Crystal; Space group; System; Functional; Result
Ga7AlP8; Cm; neutral Li interstitial, 32-atom cell, from the pure elements; r2SCAN+D3(BJ); E_form 0.5 eV
V4PS8; F-43m; neutral S vacancy (4-fold site), 26-atom supercell, elemental reference states; PBEsol; E_form 1.8 eV
Ni2PtCo3Fe4 (110); P4mm; film 6.0 angstroms in thickness; HSE06; E_vac − EF 4.9 eV
AgGa2AsSe2; I-4m2; Sn substituting for Ga, 1 in 10; r2SCAN+D3(BJ); "cell spin magnetic moment 0.926 μ_B; max. atomic spin moment ms 0.154 μ_B"